DFT results

Ba2ZnHfS5 (space group Cmc21) / r2SCAN+rVV10 and r2SCAN (remark: signs depend on the cell's orientation) / piezoelectric stress coefficient (e15) -0.07 C/m² / piezoelectric stress coefficient (e24) -0.09 C/m² / piezoelectric stress coefficient (e31) -0.13 C/m² / piezoelectric stress coefficient (e32) 0.11 C/m² / piezoelectric stress coefficient (e33) 0.12 C/m²
Y3Ga5SiO14 (space group P3) / r²SCAN (remark: signs depend on the cell's orientation) / piezoelectric stress coefficient (e11) 0.17 C/m² / piezoelectric stress coefficient (e14) -0.43 C/m² / piezoelectric stress coefficient (e15) -0.87 C/m² / piezoelectric stress coefficient (e22) 0.78 C/m² / piezoelectric stress coefficient (e31) -0.74 C/m² / piezoelectric stress coefficient (e33) -0.56 C/m²
γ-In2Se3 / r2SCAN+rVV10 and r2SCAN (remark: signs depend on the cell's orientation) / piezoelectric stress coefficient (e14) -0.02 C/m² / piezoelectric stress coefficient (e15) 0.04 C/m² / piezoelectric stress coefficient (e31) -0.04 C/m² / piezoelectric stress coefficient (e33) -0.23 C/m²
Ba2Nb2O7 (space group Cmc21) / r²SCAN (remark: signs depend on the cell's orientation) / piezoelectric stress coefficient (e15) -5.48 C/m² / piezoelectric stress coefficient (e24) -0.68 C/m² / piezoelectric stress coefficient (e31) -0.23 C/m² / piezoelectric stress coefficient (e32) -1.39 C/m² / piezoelectric stress coefficient (e33) -3.89 C/m²
AgAlTeSe (space group Cc) / r2SCAN+rVV10 and r2SCAN (remark: signs depend on the cell's orientation) / piezoelectric stress coefficient (e31) -0.04 C/m² / piezoelectric stress coefficient (e32) 0.05 C/m² / piezoelectric stress coefficient (e33) 0.00 C/m² / piezoelectric stress coefficient (e35) 0.03 C/m²
ZrVSi2O7 (space group C2) / r2SCAN+U and HSE06 (remark: signs depend on the cell's orientation) / piezoelectric stress coefficient (e34) 0.19 C/m² / piezoelectric stress coefficient (e36) -0.03 C/m²
BeCdSn2As4 (space group I-4) / r2SCAN+rVV10 and r2SCAN (remark: signs depend on the cell's orientation) / piezoelectric stress coefficient (e14) 0.01 C/m² / piezoelectric stress coefficient (e15) 0.02 C/m² / piezoelectric stress coefficient (e31) 0.03 C/m² / piezoelectric stress coefficient (e36) 0.05 C/m²
Nb12MoO33 (space group P1) / r²SCAN (remark: signs depend on the cell's orientation) / piezoelectric stress coefficient (e21) 0.00 C/m² / piezoelectric stress coefficient (e22) 0.00 C/m² / piezoelectric stress coefficient (e23) -0.01 C/m² / piezoelectric stress coefficient (e24) 0.00 C/m² / piezoelectric stress coefficient (e25) -0.04 C/m² / piezoelectric stress coefficient (e26) -0.03 C/m²